Calculated properties

Crystal, System, Method, Remark, C_Q(⁶⁷Zn) [MHz]
amorphous gallium zinc oxide with an atomic Ga:Zn ratio of 1:2, "Zn atom (bonded to 4 O; 3.52 Å from the defect) at interstitial H (charge -1; as H on metal; nearest metals Ga at 1.5 Å, Ga at 2.6 Å, Zn at 2.9 Å, Zn at 3.0 Å and Ga at 3.1 Å)", HSE06 on r2SCAN geometries, such values missed their lab check; a learned potential made the glass; usually not the lowest form at this charge; includes a lasting rearrangement of the glass, 24.2